Simulation summary

| formula | space group | system | functional | remark | result |
|---|---|---|---|---|---|
| HfO₂/SiO₂:N/Si(001) | - | Hf atom (bonded to 5 O at 1.94 to 2.21 Å; 3.8 Å into the amorphous HfO2 from the SiO2/HfO2 interface nearest the channel's upper face) in a stack | DFT-HSE06 | one small model of the interface | Hf IAO charge (ground state) 1.53 e |
| one In atom on free-standing pristine monolayer 1H-WSe2, at 2% biaxial tension | - | where it lands | r2SCAN+rVV10 | - | net Bader charge of In 0.67 e; shortest In–Se distance d_min 2.97 angstrom |
| Al(N(CH3)2)2(iPr-amd) adsorbed on Al-terminated NiAl(100) | - | iPr-amd: N,N'-diisopropylacetamidinate | RPBE//rev-vdW-DF2 | the same calculation in rev-vdW-DF2 missed its lab check | adsorption energy, with more negative values meaning stronger binding 0.05 eV; formation energy relative to Al(s), CH₄(g), NH₃(g) and H₂(g) 11.77 eV |
| non-crystalline Ga-Zn oxide of metal composition Ga:Zn = 1:5 | - | Ga atom (bonded to 4 O; to 5 O without the defect; 3.33 Å from the defect) at interstitial H (charge -1; as a hydroxyl; nearest metals Zn at 2.5 Å, Zn at 2.6 Å, Zn at 2.7 Å, Zn at 2.8 Å and Zn at 2.9 Å) | DFT-r2SCAN | not checked against measurements; a learned potential made the glass; metals trap two of the electrons, and in HSE06 such forms are almost never as stable as charge +1; includes a lasting rearrangement of the glass; without the cell's charged background, about 0.2 eV higher per unit of positive charge; with the core hole its sign may differ | initial-state Ga 1s core-level shift (CLS) from the mean Ga binding energy in the defect-free film 0.61 eV; initial-state Ga 1s core-level shift (CLS) from the same atom's binding energy in the pristine structure 0.53 eV |
| Si(CH₃)(OH)₂-NHSiH₃ + OH⁻ + N(CH₃)₄⁺ reaction (aqueous, Si-N cleavage, SiCN cluster model) | - | microsolvated by 3 additional H2O, c(preassociated etchant) = 1 mol/L, associative path | ωB97M-V/C-PCM//B3LYP-D4 | this method missed its lab check; ωB97M-V's Si-N barriers are far below those from measured etch rates | Gibbs free energy of activation ΔG‡ at 25 °C for the greatest climb from the reactants or any previously reached minimum 65.1 kJ/mol; log10 of the Eyring rate constant per bond (s⁻¹) at 25 °C and 1 M preassociated etchant 1.4 |
| non-crystalline In-Ga oxide of metal composition In:Ga = 1:5 | - | O atom (bonded to 1 In and 2 Ga; 3.26 Å from the defect) at an O vacancy holding one H (charge +1; as H on metal; the missing O was bonded to 3 Ga; nearest metals Ga at 1.8 Å, Ga at 2.0 Å, Ga at 2.1 Å, Ga at 3.1 Å and Ga at 3.6 Å) | HSE06 on r2SCAN geometries | such values missed their lab check; a learned potential made the glass | C_Q (e²qQ/h) of ¹⁷O 5.95 MHz |
| Si(111), with one OH on each top Si atom | - | reaction O-H* + SiH3(NiPr2) → O-SiH3* + HNiPr2 (first ligand exchange), 1.15 nm² cell | transition-state theory on HSE06-D3(BJ)//r2SCAN+rVV10 with a CCSD(T) cluster correction | r2SCAN+rVV10 missed its lab check on barriers | log10 of the rate constant (s⁻¹) for reaction from the adsorbed state at 100 °C 5.7; log10 of the rate constant (s⁻¹) for reaction from the adsorbed state at 200 °C 7.0; log10 of the rate constant (s⁻¹) for reaction from the adsorbed state at 300 °C 7.9; log10 of the rate constant (s⁻¹) for reaction from the adsorbed state at 400 °C 8.5 |
| alpha-Al₂O₃ | - | Cu interstitial, spin-polarized, total moment 2 μB at charge state +3 and 1 μB at charge state +2 | DFT-HSE06 | - | (+2/+3) defect level above the top of the valence band 0.79 eV; (+2/+3) defect level below the bottom of the conduction band 7.32 eV |
| SiHI₃(ads) → SiI₃(ads) + H(ads) on Si-terminated Mo₅Si₃(110) | - | - | RPBE//rev-vdW-DF2 | it probably has a faster way to split; DFT didn't follow the whole path | E_TS relative to the gas-phase reactant 0.74 eV |
| Al | Fm3̄m | Be diffusion via vacancies, substituting for Al, as a complex with a vacant Al site | DFT-r2SCAN | this method missed its lab check on differences between solutes | activation energy of diffusion with equilibrium vacancies 1.33 eV; diffusion activation energy at constant vacancy concentration 0.59 eV |
| m-O₂Zr | - | Ca substitutional on Zr next to a Cl substitutional on O, charge -2, spin 1/2, on the O site with 3 Zr at a mean 2.09 Å, about C1 symmetry, nucleus: Zr with 7 O at 2.07 to 2.29 Å, 3.11 Å from the atom with the most spin | r2SCAN on HSE06 geometries | - | spin-up minus spin-down electron count in the atom's Voronoi cell 0.186 electrons |
| the reaction Ti(CH3)2Cp2* → Ti(CH2)(CH3)Cp2* + H* on Si-terminated C54-TiSi2(111) precovered with 8.8 Si per nm² | - | 1.82 nm² cell | harmonic transition-state theory on optB88-vdW//rev-vdW-DF2 | the same calculation in rev-vdW-DF2 missed its lab check on clean surfaces' barriers; a pose with a barely broken bond is lower; an adsorbed state may be short-lived; the search may have missed a lower arrangement of the layer; only an estimate, as no saddle converged; may be too fast, as any rise to the separated fragments isn't counted | log10 k_fwd (s⁻¹) at 200 °C 5.7; log10 k_fwd (s⁻¹) at 300 °C 6.7; log10 k_fwd (s⁻¹) at 400 °C 7.4 |
| short-circuited Pt(110)/HfO₂(001)/Pt(110) capacitor with a polar Pca2_1 film | - | sharp-interface monodomain model, 8 cation planes, fcc Pt strained to the film's in-plane cell, cubic fluorite reference for P | r2SCAN+rVV10 | not checked against measurements | minimum principal strain of the electrode matched to the film (tensile positive) -6.2 %; principal strain ε_max of the electrode constrained to the film lattice (negative if compressive) -4.5 % |
| hydroxylated α-cristobalite SiO₂(101) with 4.9 single silanols per nm² | - | reaction O-Sb(OEt)2* + H2O + H2O → O-Sb(OH)(OEt)* + EtOH + H2O (co-reactant's ligand exchange; following O-H* + Sb(OEt)3 → O-Sb(OEt)2* + EtOH; the grafted Sb is bonded to one O of the surface), 1.63 nm² slab cell | r2SCAN+rVV10 | - | Bader atomic charge Q(Sb) of the reacting atom in the transition-state structure 2.01 e |
| (110) face of bare tantalum | - | ordered monolayer of the amine C8H19N (R-NH2 → RNH2*, R = octyl), molecular coverage 4.35 nm⁻², 1 per periodic cell | rev-vdW-DF2 | not checked against measurements | reaction energy per molecule relative to the uncoated surface and gas-phase molecules (negative = favorable) -1.57 eV; energy change per unit area on reaction of the gas with the uncoated surface (negative if energy is released) -6.8 eV/nm²; substrate workfunction (WF) before SAM deposition 5.03 eV |
| diamond-cubic Ge | Fd3̄m | Sb–vacancy pair (E center), at the measured lattice, charge 0, spin 1/2, about Cs symmetry, nucleus: Ge with 3 Ge at 2.45 Å and 1 Sb at 2.66 Å, 6.06 Å from the atom with the most spin | DD-PBE0 on HSE06 geometries | the isotropic part lacks core polarization | ⁷³Ge Fermi contact hyperfine interaction -12.0 MHz; ⁷³Ge axial hyperfine parameter b (defined by A∥ = a + 2b) -1.34 MHz |